Calculated properties

crystal, symmetry, case, functional, result
MAX-phase GaNV2, -, -, HSE06, DOS within ~0.2 eV of EF 0.537 states/eV per atom
Cu3Au-type Ni3Sn, -, "ε = +1.6% along [001], all other strain components zero", SCAN+rVV10, DOS within ~0.2 eV of EF 0.664 states/eV per atom; average Fermi velocity 1.494 10⁵ m/s; E_strained − E_unstrained 2.471 meV per atom; stress along the uniaxial loading direction (positive for tension) 3.827 GPa
tetragonal ordered AgSi0.5Sn0.5, P4/mmm, -, HSE06, DOS within ~0.2 eV of EF 0.313 states/eV per atom
tetragonal intermetallic Mg6GaSn, P4/mmm, -, rMS-RPBEl, DOS within ~0.2 eV of EF 0.442 states/eV per atom
tetragonal ordered CoNiGe0.5Si0.5, P4mm, -, r²SCAN, DOS within ~0.2 eV of EF 0.656 states/eV per atom; spin polarisation near the Fermi level -76.86 %; largest single-site spin moment (m_max) 1.158 μ_B
orthorhombic intermetallic Ir2PtCuAl4, C222, -, vdW-DF3-opt1, DOS within ~0.2 eV of EF 0.306 states/eV per atom
SrGaN, P4/nmm, -, rev-vdW-DF2, DOS within ~0.2 eV of EF 0.170 states/eV per atom
monoclinic In4S2Se3, C2/m, -, r2SCAN+D3(BJ), DOS within ~0.2 eV of EF 0.234 states/eV per atom
TaAlC2, P4/mmm, on the lattice of HfAlC2, PBEsol, DOS within ~0.2 eV of EF 0.258 states/eV per atom; average Fermi velocity 4.831 10⁵ m/s
orthorhombic intermetallic PdNi2AgSn2, Cmmm, -, PBEsol, DOS within ~0.2 eV of EF 0.503 states/eV per atom; arithmetic mean of the Voigt and Reuss shear moduli 45.39 GPa; E_VRH 121.4 GPa; νH 0.338; isotropic aggregate VP 4.534 km/s; isotropic aggregate VS 2.246 km/s
trigonal Pt2Se4Te2Zr, P-3m1, -, r2SCAN+SOC, DOS within ~0.2 eV of EF 0.259 states/eV per atom
Ti3Mn, Immm, at 3 GPa, PBEsol, DOS within ~0.2 eV of EF 0.948 states/eV per atom; average Fermi velocity 2.762 10⁵ m/s